Computed values

According to rev-vdW-DF2, the band of the symmetric C-H stretch of CH3 bonded to Si (one mode per cell) at the reacting site after the step SiH3CH3(g) → SiH2CH3* + H* (at the two atoms of one dimer (bare Si and bare Ge)) on bare Si(001)-2×1 (in-plane cell area of 2.4 nm²) (remark: the product may have lower forms) has a harm. freq. of 2928 1/cm.